Computed values

Task: estimate the r2SCAN+rVV10 result for a-La–Hf–Zr–O (17.4 at.% La, 15.9 at.% Hf, 2.9 at.% Zr and 63.8 at.% O) (remark: a learned potential made the glass).
Answer: ε_∞ 4.27 and zero-frequency dielectric constant 21.9

Q: What does r2SCAN+rVV10 give for a-Zr–La–Si–Al–O (12.8 at.% Zr, 9.3 at.% La, 9.3 at.% Si, 4.3 at.% Al and 64.4 at.% O) (remark: a learned potential made the glass)?
A: The ε_∞ is 3.67 and the zero-frequency dielectric constant is 16.5.

Task: estimate the r2SCAN+rVV10 result for a-Hf–Al–O (18.5 at.% Hf, 17.8 at.% Al and 63.7 at.% O) (remark: a learned potential made the glass).
Answer: ε_∞ 3.76 and zero-frequency dielectric constant 14.9

Task: estimate the r2SCAN+rVV10 result for a-In–Zn–Ge–O (30.1 at.% In, 5.2 at.% Zn, 4.8 at.% Ge and 59.9 at.% O) (remark: a learned potential made the glass).
Answer: ε_∞ 4.29 and zero-frequency dielectric constant 14.6

Q: What does r2SCAN+rVV10 give for a-Zn–W–Ge–O (26.5 at.% Zn, 7.9 at.% W, 5.1 at.% Ge and 60.5 at.% O) (remark: a learned potential made the glass)?
A: The ε_∞ is 3.81 and the zero-frequency dielectric constant is 14.0.

Task: estimate the r2SCAN+rVV10 result for a-SiTeSe (atomic ratio Si:Te:Se = 34:29:37) (remark: a learned potential made the glass).
Answer: ε_∞ 6.00 and zero-frequency dielectric constant 7.88

Task: estimate the r2SCAN+rVV10 result for a-Hf–Y–Nb–O (21 at.% Hf, 11.9 at.% Y, 2.1 at.% Nb and 65 at.% O) (remark: a learned potential made the glass).
Answer: ε_∞ 4.27 and zero-frequency dielectric constant 21.0

Q: What does r2SCAN+rVV10 give for a-Ge–Si–O (29 at.% Ge, 4.3 at.% Si and 66.7 at.% O) (remark: a learned potential made the glass)?
A: The ε_∞ is 2.54 and the zero-frequency dielectric constant is 5.17.